Calculated properties

[r2SCAN-D4//ωB97X-D3(BJ)] the product complex of the gas-phase ligand exchange TiI4 + Ga(CH3)3 → Ti(CH3)I3 + Ga(CH3)2I, singlet (remark: not checked against measurements): H_rel (298 K, separated reactants as zero) = -25.4 kJ mol⁻¹
[RPBE] diamond-cubic Ge (Fd-3m, no. 227), P(Ge)–B(Ge) complex, exp. lattice, q = 0, C3v: B–P bond length at the defect (64-site supercell, single k-point) = 2.053 angstrom
[r2SCAN on r2SCAN+rVV10 geometries] hydrogen-passivated Si(100)-2×1 surface with a single H on every dimer atom, Co atom (in C2HCoO2; bonded to H and 2 C, and to 3 Si of the surface) of the adsorbed product of the step Si-H* + CoCp(CO)2 → Si-Co(CO)2* + CpH, adsorbed at an areal density of 0.85/nm² (remark: the product may have lower forms): ground-state q_Bader(Co) = 0.04 e, Co Bader charge (core-hole state, incl. hole charge) = 0.02 e, increase in the adsorbate's Bader electron population with the core hole (an overestimate of the charge transfer) = 0.60
[r2SCAN on r2SCAN+rVV10 geometries] (OH + H)/Si0.5Ge0.5(100) (Si–OH and Ge–H on each dimer, alternate sides of the row), reacted MoF6 (split into F5Mo (on Ge) and F (on Si)), adsorbed at an areal density of 0.82/nm² (remark: one random arrangement of the alloy; other products may be lower): adsorption-induced vacuum level shift ΔE_vac (relative to the surface without adsorbate) = 0.88 eV
[DFT-r2SCAN] As1 In1 (F-43m, no. 216), under (001)[110] shear, all other stress components relaxed: d(In–As) of the most stretched bond at shear strain γ = 38.5% = 2.910 angstrom
[ωB97M-V//ωB97X-D3(BJ)] gas-phase dissociation AsMe2(NEtMe)⁺ → AsMe2 + NEtMe⁺ (rearranged) (remark: not checked against measurements): 0 K dissociation energy = 0.32 eV
[DFT-r2SCAN] Mo (Im-3m), ordered alloy with Sn on 1 of 16 Mo sites, neutral Mo15Sn cell of symmetry Pm-3m (remark: good to about 1 Å³): volume change per Sn atom relative to the pure host = 4.1 Å³
[DFT-HSE06] α-quartz SiO2 (P3221, no. 154), V(O)–C(O) complex, total spin moment of 2 μB in the 0 charge state and 1 μB in the -1 charge state (remark: the spin is unsure): mass-weighted atomic displacement between the relaxed 0 and -1 charge states = 1.52 amu^½ Å, max. atomic displacement, 0/-1 = 0.11 angstrom
[harmonic transition-state theory on RPBE//rev-vdW-DF2] Al(C2H5)3(ads) → Al(C2H5)2(ads) + C2H5(ads) on Al3Ta(110) (Al termination, Br precoverage 5.7 nm⁻²), slab cell with a surface area of 1.4 nm² (remark: an adsorbed state may be short-lived; the barrier may be far too high, as the path may not begin at the reactant's lowest pose; the layer rearranges into a higher form than its reference, and a lower one may exist; only an estimate, as no saddle converged; may be too fast, as any rise to the separated fragments isn't counted; the reactant is unbound in this method, so this means little): decadic logarithm of the forward rate coefficient in s⁻¹ at 200 °C = 11.6, decadic logarithm of the forward rate coefficient in s⁻¹ at 300 °C = 11.9, decadic logarithm of the forward rate coefficient in s⁻¹ at 400 °C = 12.1
[RPBE on r2SCAN geometries] added P atom in a-Ru80P20, relaxed from the largest voids, site-averaged (remark: not checked against measurements; a learned potential made the glass): solution energy relative to bulk P = -0.63 eV
[PBEsol on HSE06 geometries] β-Ga2O3 (C2/m, no. 12), V(Ga)–Hf(Ga) complex, spin-1/2 complex with charge -1 and roughly Cs symmetry, on one Ga site with 4 bonds to O averaging 1.84 Å and another with 4 averaging 1.84 Å (remark: this charge is never the stable one): net unpaired spin on all gallium atoms combined = -0.02 electrons, net unpaired spin on all hafnium atoms combined = 0.00 electrons, net unpaired spin on all oxygen atoms combined = 1.02 electrons
[optB86b-vdW on r2SCAN geometries] N1 Nb1 (P-6m2, no. 187), Fe diffusion by exchange with a vacancy, substitutional on the Nb site, paired with V_Nb (remark: the same calculation in r2SCAN missed its lab check): E_a for diffusion at constant c_v = 2.34 eV
[rev-vdW-DF2] decomposition of adsorbed Si3H8 to adsorbed SiH3SiH2SiH2 and adsorbed H on silicon-terminated HfSi(210) (indexed with b < c < a): Si-H bond length in the transition state (breaking bond) = 2.60 angstrom, transition-state imaginary-mode wavenumber with immobile slab atoms, sign dropped = 395 1/cm, transition-state net Bader charge of the adsorbate = -1.45 e, ΔZPE‡ (forward) = -0.06 eV
[DFT-HSE06] V_O–H complex near the m-HfO2(001)/a-SiO2 interface, 1.5 Å inside the m-HfO2 layer, measured from interface 1 (remark: one site in one model; the passivant doesn't stay bonded at the defect; the defect moves or rebonds away from this site; its depth differs with its charge): net spin moment, q = +2 = 1 μ_B, nearest-neighbor distance of the H atom, to O, charge state +2 = 0.964 angstrom, IAO partial charge on H (charge state +2) = 0.43 e, max. Hirshfeld spin per atom (Hf, q = +2) = 0.38 μ_B
[DFT-HSE06] baddeleyite (ZrO2), Ti(Zr)–F(O) complex, charge 0, spin 1/2, on the O site with 3 Zr at a mean 2.09 Å, about C1 symmetry, nucleus: O with 1 Ti at 2.03 Å and 2 Zr at 2.05 to 2.11 Å, 2.03 Å from the atom with the most spin: ¹⁷O principal hyperfine coupling constant (smallest in magnitude) = -0.29 MHz, intermediate-magnitude principal value of the ¹⁷O hyperfine tensor = 5.32 MHz, principal component of A(¹⁷O) with the largest absolute value = 6.77 MHz, core-polarization contribution to the ¹⁷O isotropic hyperfine coupling constant = 0.09 MHz
[DFT-PBEsol] AlN(10-10) with OH and H coadsorbed one per site on all first-layer Al and N atoms respectively, band of the O-H stretch of weakly hydrogen-bonded OH bonded to Al (one mode per cell) at the reacting site after the step O-H* + HfCl4 → O-HfCl3* + HCl, 0.9 nm² per periodic cell (remark: not checked against measurements; the product may have lower forms; rough, from few k-points): IR intensity per cell summed over both in-plane directions = 86 km/mol